## Sc$_{5}$Pt$_{4}$Li [P4/mmm, No. 123], biaxial ε$_{∥}$ = -2.4%, (001) plane
DFT-LDA results
calculated band gap E$_{g}$: 0.00 eV

## LaPtGaN [P4/nmm, No. 129], -1.2% [100] uniaxial strain
r2SCAN meta-GGA results
lattice constant c: 8.968 Å
mass density: 9.857 g cm⁻³
avg. NN distance r$_{NN}$: 2.174 Å
shortest center-to-vertex distance in the Ga coordination polyhedron: 1.935 Å
maximum distance from Ga to its first-shell neighbors: 1.935 Å
average transverse strain: 0.442 %

## PtNi$_{7}$ [P$\bar{6}$m2, No. 187]
DFT (PBEsol) results
length of lattice vector a: 5.003 Å
lattice constant c: 4.095 Å
mass density: 11.33 g cm⁻³
avg. NN distance r$_{NN}$: 2.475 Å
shortest center-to-vertex distance in the Pt coordination polyhedron: 2.502 Å
maximum distance from Pt to its first-shell neighbors: 2.527 Å

## Hf$_{2}$TiNi$_{4}$Ge$_{4}$ [Immm, No. 71]
MACE-MPA-0 (machine-learned potential) results
average volume per atom: 14.7 Å^3/atom

## Ni$_{2}$AgCu$_{5}$ [C2/m, No. 12], biaxial ε$_{∥}$ = -1%, (010) plane
r2SCAN meta-GGA results
average volume per atom: 11.8 Å^3/atom

## rhombohedral Ba$_{2}$BiTaO$_{6}$, shear strain of +2.4% between the [1$\bar{1}$00] and [0001] directions
r2SCAN meta-GGA results
electron effective mass: 0.50 m0

## SrCaNI [R3m, No. 160]
DFT (PBEsol) results
average volume per atom: 24.1 Å^3/atom

## CdPO$_{2}$F [P2$_{1}$/m, No. 11]
SevenNet-0+D3(BJ) (machine-learned potential) results
remark: doubtful: it relaxed to a cell whose proportions differ from the given one's by over 8%
average volume per atom: 14.7 Å^3/atom

## C$_{4}$H$_{12}$Cl$_{2}$CoN$_{20}$ [P4nc, No. 104], under an applied pressure of 4 GPa
DD-RSH-CAM results
largest single-site spin moment (m$_{max}$): 0.927 μ_B

## V$_{3}$Mn$_{5}$Co$_{3}$Zn [P3m1, No. 156]
DFT (PBEsol) results
average volume per atom: 11.3 Å^3/atom

## LuAl$_{2}$GaN$_{4}$ [Cmmm, No. 65]
HSE06 hybrid DFT results
average volume per atom: 10.0 Å^3/atom

## BaTa$_{2}$Se$_{2}$S$_{4}$ [Cm, No. 8], under an applied pressure of 2 GPa
MACE-MPA-0 (machine-learned potential) results
average volume per atom: 26.9 Å^3/atom

## MnGe [P213], +1% biaxial strain in the (111) plane
SevenNet-0 (machine-learned potential) results
average volume per atom: 13.7 Å^3/atom

## LiCaH$_{3}$ [Pm$\bar{3}$m, No. 221]
PET-OMat-S+D3(BJ) (machine-learned potential) results
heat of formation: -0.59 eV/atom

## SrAsH [R3m, No. 160], biaxial ε$_{∥}$ = +0.75%, (0001) plane
r²SCAN-L results
average volume per atom: 22.4 Å^3/atom

## manganese aluminium boride MAB phase, (001) in-plane biaxial strain of +2.4%, no out-of-plane cell relaxation
PBEsol+DMFT results
largest persistent d-electron local moment in the paramagnet: 0.557 μ_B
max. instantaneous d moment: 1.917 μ_B
quasiparticle mass renormalisation: 1.713